| Crystal | System | Method | Remark | Intra-adsorbate Al–C bond length [Å] |
|---|---|---|---|---|
| Al(CH3)3 on Al/Ni-terminated NiAl(110) + 3.0 Me-amd/nm² precoverage | 1.64 nm² cell, Me-amd: N,N'-dimethylacetamidinate | rev-vdW-DF2 | - | 1.97 |
| Al(CH3)3 adsorbed on the Al-terminated (100) face of RuAl after preadsorption of 11.2 CO species per nm² | A = 1.07 nm² | rev-vdW-DF2 | it may split as it lands | 1.97 |